Simulation summary

RPA@r²SCAN gives F3 Na1 (R-3m, rhombohedral) an E_f of -1.33 eV per atom.
r²SCAN+D4 predicts that S3 Se2 Zn5 (Cm, monoclinic) has an E_f of -0.95 eV per atom.
HSE06 predicts that Au1 La1 Si1 (P63mc, hexagonal) has an E_f of -0.92 eV per atom.
vdW-DF3-opt1 gives Na2LiSb (P63/mmc) an E_f of -0.54 eV per atom.
MACE-MPA-0 (machine-learned potential) gives Mg4 O5 Zn1 (I4/m, tetragonal) an E_f of -2.56 eV per atom.
HSE06 gives Sc2PtAg (P4/mmm) (remark: doubtful: it includes the strain energy of another functional's geometry) an E_f of -0.86 eV per atom.
PBEsol gives Ag1 Au1 Pd1 Sn2 (P3m1, trigonal) an E_f of -0.18 eV per atom.
LAK predicts that Hg1 Pb2 Sn2 Te5 (Cm, monoclinic) (remark: doubtful: it includes the strain energy of another functional's geometry) has an E_f of -0.24 eV per atom.
HSE06 predicts that Ge1 Mo2 Si3 (P4/mmm, tetragonal) has an E_f of -0.44 eV per atom.
LAK gives Al1 Ca1 O1 Y2 (P4/mmm, tetragonal) an E_f of -1.46 eV per atom.
LDA gives LaFI2 (P63/mmc) an E_f of -2.80 eV per atom.
r2SCAN predicts that Ag6 Ca1 Mg3 Sc2 (I4mm, tetragonal) has an E_f of -0.23 eV per atom.